{"formula": "rutile TiO2 supercell (8 formula units) containing 1 oxygen vacancy and 2 Lu substituting for Ti", "case": "most stable arrangement identified, unstressed, Imm2 (No. 44)", "xc": "GGA-PBEsol", "remark": "not checked against measurements", "lowest zone-center optical phonon (23-atom cell, no LO-TO splitting) [cm-1]": 53, "highest zone-center optical phonon (23-atom cell, no LO-TO splitting) [cm-1]": 812}